First-principles data

Q: What does PBE give for RbC8 (space group P6/mmm) (+1.5% biaxial strain in the (0001) plane)?
A: The lattice parameter along the a axis is 5.047 Å, the ρ_calc is 2.387 g/cm3, the average nearest-neighbor distance is 1.651 Å, the d_min(Rb–first shell) is 3.213 Å, the distance from Rb to its farthest first-shell neighbor is 3.213 Å and the strain perpendicular to the (0001) plane is -1.839 %.